DFT results

Compound  System  Theory  Remark  Result
gaseous Zr(OMe)4(NCMe)  name: (acetonitrile)tetramethoxozirconium  B2GP-PLYP-D3(BJ)//ωB97X-D3(BJ)  not checked against measurements  vertical ionization potential 8.97 eV; adiabatic IE 7.86 eV; vertical electron detachment energy of the rearranged anion 2.39 eV
gaseous CrO2Br2  name: dibromodioxochromium  r²SCAN-D4//ωB97X-D3(BJ)  not checked against measurements; the double hybrid and the other functionals disagree; this method's vertical and adiabatic electronic energies are in an impossible order, so at least one is poor  vertical ionization potential 10.79 eV; adiabatic ionization energy (rearranged cation) 11.11 eV
gaseous Cr(CO)5(OH2)  name: aquapentacarbonylchromium  B2GP-PLYP-D3(BJ)//ωB97X-D3(BJ)  not checked against measurements; the double hybrid and the other functionals disagree  vertical ionization potential 8.51 eV; adiabatic IE 8.28 eV
gaseous TeH(NEt2)  name: (diethylamido)hydridotellurium  PBE0-D3(BJ)//ωB97X-D3(BJ)  not checked against measurements  vertical ionization potential 8.08 eV; adiabatic EA with the anion optimized to a complex of weakly interacting fragments 0.83 eV; vertical electron detachment energy of the weakly bound anionic fragment complex 2.35 eV